Calculated properties

* a-GaZnO (Ga:Zn = 5:1), O atom (bonded to 2 Ga and 1 Zn at 1.84 to 2.16 Å), defect-free quenched configuration #7: r²SCAN (remark: such values missed their lab check; a learned potential made the glass) C_Q (e²qQ/h) of ¹⁷O 5.73 MHz, quadrupolar asymmetry parameter η_Q 0.07
* zinc-blende SiC, complex of a substitutional P impurity at the Si site and a C antisite on the Si site, 3C polytype, charge +1, Cs symmetry, local vibrational mode: the 2nd highest of 6, mostly of atoms other than the defect's C and P, in a phonon gap: HSE06 at r2SCAN's lattice (remark: its lab check passed, but had no case like this) harmonic vibrational frequency 731 cm^-1
* HfSi-on-HfSi(210) thermal ALD (Si-terminated surface, b < c < a) with HfCl4 in the first half-cycle and SiH3N(CH3)2 in the second, doses: 10 Pa for 2 s then 100 Pa for 10 s, with 5 s purges: a mean-field microkinetic model on r2SCAN+rVV10//rev-vdW-DF2 (worse than guessing on published processes) (remark: this model missed its lab check; saturation is unsure, as dense layers rebuild the surface; no growth of HfSi; that may be false, as this functional puts deposition too far uphill) net Hf gain per ALD cycle at a substrate temperature of 200 °C 0.00 atoms/nm², net Si gain per ALD cycle at a substrate temperature of 200 °C 0.00 atoms/nm², net Hf gain per ALD cycle at a substrate temperature of 300 °C 0.00 atoms/nm², net Si gain per ALD cycle at a substrate temperature of 300 °C 0.00 atoms/nm²
* HCOOH* → CHOH* + O* on Ru(0001) with 1.3 nm⁻² of preadsorbed 1,3-cyclohexadiene, 1.59 nm² cell, chd: 1,3-cyclohexadiene: r2SCAN+rVV10//rev-vdW-DF2 (remark: the same calculation in rev-vdW-DF2 missed its lab check on clean surfaces' barriers; the search may have missed a lower arrangement of the layer; any barrier to entering the layer is left out) apparent activation barrier, referenced to the gas-phase reactant -0.27 eV
* AuAl2 (space group #225), Br bound to the Au vacancy: RPBE on rescaled r2SCAN geometries (remark: not checked against measurements; the lowest interstitial has a host atom off its site, which may take a high barrier to reach; in the undisturbed crystal it would dissolve less, bind to vacancies much more strongly and perhaps move faster) log₁₀ c_v for 50% Br trapping at 100 °C (c_v in vacancies per host atom) -35.8, log₁₀ c_v for 50% Br trapping at 400 °C (c_v in vacancies per host atom) -20.0, log₁₀ c_v for 50% Br trapping at 800 °C (c_v in vacancies per host atom) -12.6
* reaction Sc(Me-amd)3* → Sc(CH3NC(CH3)NCH2)(Me-amd)2* + H* on Al/Sc-terminated Al3Sc(111) precovered with 3.4 C2H5 per nm², 2.03 nm² cell, Me-amd: N,N'-dimethylacetamidinate: harmonic transition-state theory on RPBE//rev-vdW-DF2 (remark: may be too fast, as any rise to the separated fragments isn't counted; the reactant is unbound in this method, so this means little) lg(k_fwd/s⁻¹) at 200 °C 1.9, lg(k_fwd/s⁻¹) at 300 °C 3.8, lg(k_fwd/s⁻¹) at 400 °C 5.2
* wurtzite AlN, complex of the Al vacancy and a substitutional Ga impurity at the Al site, charge 0, spin 3/2, about Cs symmetry, nucleus: Al with 4 N at 1.86 to 1.89 Å, 1.86 Å from the atom with the most spin, mean of 2 alike, the higher in isotropic coupling's size of 2 such: r2SCAN on HSE06 geometries ²⁷Al C_Q -2.73 MHz, ∫(ρ↑ − ρ↓) dV over the atom's Voronoi cell -0.002 electrons
* HNMe2 adsorbed on bare rutile GeO2(110), undissociated, 0.93 molecules/nm²: HSE06-D3//r2SCAN+rVV10 (remark: depends on the slab's thickness) adsorption energy, defined as E(adsorbate/surface) − E(surface) − E(free adsorbate) -2.30 eV